DFT results

1. WC-type molybdenum phosphide (0001) surface, Mo-terminated, with P beneath: DFT (r2SCAN) work function 4.13 eV
2. Zr3Cu4Ge2 (11-20) surface in P-62m, Cu-terminated, with 2 Zr beneath: DFT (r2SCAN) work function 3.42 eV
3. Pd5Ge (001) surface in C2/m, Pd-terminated, with Ge beneath: DFT (r2SCAN) work function 4.66 eV
4. Ru2PdGa3 (110) surface in Cmmm, terminated by half a layer of Pd, with Ga beneath: DFT (r2SCAN) work function 4.31 eV
5. Ti8Al4CO3 (10-11) surface in P-3m1, Al-terminated, with Ti, Ti, Al, O and Ti beneath: DFT (r2SCAN) work function 3.69 eV
6. Co2ZnGa (101) surface in I4/mmm, Co-terminated, with Ga beneath: DFT (r2SCAN) work function 4.18 eV
7. Sm3Os (010) surface in Pnma, Sm-terminated, with SmOs beneath: DFT (r2SCAN) work function 2.65 eV
8. tetragonal copper manganese arsenide (001) surface, Mn-terminated, with As beneath: DFT (r2SCAN) work function 3.35 eV
9. Y4PdPt3 (100) surface in Pm, Y-terminated, with Pt beneath: DFT (r2SCAN) work function 3.19 eV
10. SrPdCuAl (0001) surface in R3m, Cu-terminated, with Al beneath: DFT (r2SCAN) work function 4.54 eV
11. GdFe4Al8 (110) surface in I4/mmm, terminated by 2 Fe, with 2 Al beneath: DFT (r2SCAN) work function 3.95 eV
12. ThMg2 in Fd-3m, (100) surface, ending in Th over 2 Mg: DFT (r2SCAN) work function 3.27 eV
13. Ta4Fe4Si7 (101) surface in I4/mmm, terminated by 2 Fe, with TaSi3 beneath: DFT (r2SCAN) work function 4.35 eV
14. ScMn6Sn6 (0001) surface in P6/mmm, Sn-terminated, with 3 Mn beneath: DFT (r2SCAN) work function 4.69 eV
15. ordered Ba3.5Ca0.5IrO6 (01-12) surface in R32, terminated by BaCa (out of Ba3Ca), with O and O beneath: DFT (r2SCAN) (remark: The ionisation energy lies outside the usual range, so it may be wrong) work function 2.32 eV
16. La2Bi (101) surface in I4/mmm, La-terminated, with La and Bi beneath: r2SCAN+rVV10 work function 2.79 eV